Computed values

When monolayer MoS2, after adsorbing 2.9 Cl per nm² (1.40 nm² cell) is calculated with HSE06//r2SCAN+rVV10 (remark: a rebuilt layer, which a real surface needn't reach; this coverage is unstable against its neighbours, or a lower structure was missed), the highest occupied level of the slab (relative to vacuum) is -6.62 eV and the lowest unoccupied level of the slab (relative to vacuum) is -5.99 eV.